zinc-blende gallium arsenide, V_As-Si_As pair, ground-state structure at each charge state q by r²SCAN -> relaxation volume of the defect with charge 0 -9.8 Å3, (dE_f/dε_∥)_min over orientations, (001) biaxial strain, tension positive, q = 0 20 meV/%, (dE_f/dε_∥)_max over orientations, (001) biaxial strain, tension positive, q = 0 92 meV/%, minimum ∂E_form/∂ε over orientations, uniaxial tension along [110] with lateral relaxation, charge state 0 -7 meV/%, strain derivative of the defect formation energy for uniaxial stress along [110] (tensile strain positive), charge state 0, maximum over defect orientations 98 meV/%
amorphous 1:3:6 indium-gallium-zinc oxide, O atom (bonded to 1 In, 1 Ga and 2 Zn; 2.99 Å from the defect) at an O vacancy (charge 0; the missing O was bonded to 1 Ga and 2 Zn; nearest metals Zn at 1.3 Å, Ga at 1.6 Å, Ga at 2.8 Å, Zn at 2.9 Å and Zn at 3.4 Å) by LAK on r2SCAN geometries (remark: such values missed their lab check; a learned potential made the glass) -> ¹⁷O QCC (C_Q) 1.56 MHz
substrate-free ZrO₂ film with a thickness of 6 cation layers, cut parallel to the (111) plane of the polar Pca21 crystal, polar c axis, 1×2 cell, 2 OH⁻ on the P+ face, 2 H⁺ on the P− face and 1 Si_Zr per 92 Å², Si in the P− surface cation layer by one-shot HSE06 on r2SCAN+rVV10 orbitals and geometries (remark: not checked against measurements) -> solution energy with α-cristobalite consumed and monoclinic ZrO₂ released 0.867 eV per Si
initially bare Si(100), with buckled dimers (p(2×2)), then modified (added HBr: 3.4 per nm²), recoil ejection of SiBr from the surface, kick along the outward normal to the group SiBr as a whole, which has 3 Si-Si bonds to the surface and whose Si lies 2.07 Å below the highest atom, 1.18 nm² cell at 0 K by RPBE on r2SCAN geometries (remark: the same calculation in r2SCAN missed its lab check on differences between elements' cohesive energies) -> rigid separation energy of neutral SiBr from the surface (no atoms relaxed) 5.64 eV
Ta₄N₅ [I4/m], Bᵢ, minimum-energy position, 3 N around B, α-B (rhombohedral) as the B source by r2SCAN+rVV10 on rescaled r2SCAN geometries (remark: not checked against measurements) -> solution energy E_sol excluding zero-point energy 2.91 eV
reaction Zr(CH3)2Cp2(g) + 2 SiH3N(CH3)2(g) → ZrSi2(s) + 2 CH3NCH2(g) + 6 C2H4(g) by RPBE//rev-vdW-DF2 (remark: this method missed its lab check, putting depositions too far uphill) -> ΔE_rxn (electronic) 2.43 eV, reaction free energy at 200 °C with each gas at 1 bar -1.19 eV, reaction free energy at 300 °C with each gas at 1 bar -1.95 eV, reaction free energy at 400 °C with each gas at 1 bar -2.69 eV
α-quartz silica, Cuᵢ-Sn_Si pair, charge +2, spin 1/2, about C1 symmetry, nucleus: O with 2 Si at 1.68 Å and 1 Cu at 1.91 Å, 1.91 Å from the atom with the most spin by HSE -> isotropic hyperfine interaction with the oxygen-17 nucleus -29.8 MHz, anisotropic ¹⁷O hyperfine coupling constant b (A∥ = a + 2b) -9.40 MHz, CQ(¹⁷O) 5.28 MHz, asymmetry parameter η 0.52, N↑ − N↓ in the atom's Voronoi cell 0.047 electrons, s-projected spin magnetization within the atom's PAW sphere 0.004 electrons
amorphous 10:1:1 indium-gallium-zinc oxide, Ga atom (bonded to 4 O at 1.80 to 1.87 Å), quenched, defect-free, sample ID 6 by HSE06 on r2SCAN geometries (remark: such values missed their lab check; a learned potential made the glass) -> NQCC C_Q for Ga-71 15.9 MHz
CHNH₂(ads) → CHNH(ads) + H(ads) on Al-terminated NiAl(100) by optB88-vdW//rev-vdW-DF2 (remark: not checked against measurements) -> ΔEr (each adsorbed species calculated separately) -1.01 eV
La–Sc co-doped polar o-phase ZrO₂ (Pca2_1) with La on 6.25% and Sc on 6.25% of cation sites, compensated by vacancies on 3.12% of O sites, unstressed, disorder represented by a single Zr₂₈La₂Sc₂O₆₂ quasirandom cell by LDA (remark: not checked against measurements; a more distorted form of the stress-free polar phase is lower) -> tr(ε∞)/3 5.38
scission of surface-bound (CH₃)₂NNH₂ into surface-bound N(CH₃)₂ and NH₂ on Mo(110) predosed with O to 10.7 atoms/nm², supercell area of 1.12 nm² by harmonic transition-state theory on RPBE//rev-vdW-DF2 (remark: the layer rearranges into a higher form than its reference, and a lower one may exist; the layer has a lower arrangement that the search missed) -> log₁₀ of the forward rate constant kf (s⁻¹) at 200 °C 5.8, log₁₀ of the forward rate constant kf (s⁻¹) at 300 °C 7.2, log₁₀ of the forward rate constant kf (s⁻¹) at 400 °C 8.2
the aqueous cleavage of the Si-N bond of Si(NHSiH3)2(NH2)-NH2 (a cluster model of silicon nitride) by H2PO4⁻, 3 further explicit waters, etchant at 1 mol/L, associative path by ωB97M-V/SMD//B3LYP-D4 (remark: this method missed its lab check; the change with temperature is unreliable; ωB97M-V's Si-N barriers are far below those from measured etch rates) -> Gibbs free energy barrier at 80 °C (largest rise from the reactants or any preceding minimum) 44.0 kJ/mol, lg(k/s⁻¹) per bond from Eyring theory at 80 °C and c(etchant) = 1 mol/L 6.4, Gibbs free energy barrier at 160 °C (largest rise from the reactants or any preceding minimum) 59.6 kJ/mol, lg(k/s⁻¹) per bond from Eyring theory at 160 °C and c(etchant) = 1 mol/L 5.8